When the etch step (*N)2(*NH)Si(NH2) + HF(g) → (*N)2(*NH)SiF + NH3(g) (HF replacing NH2, with a neighbouring group of the surface as the proton's relay) on β-Si$_{3}$N$_{4}$(0001) surface with 6.0 NH$_{2}$ and 6.0 NH groups per nm² (1.50 nm² surface cell) is calculated with r²SCAN+rVV10, the zero-point correction to the adsorption energy before reaction is 0.08 eV and the zero-point correction to the reaction energy (from the separated reactants to the separated products) is 0.01 eV.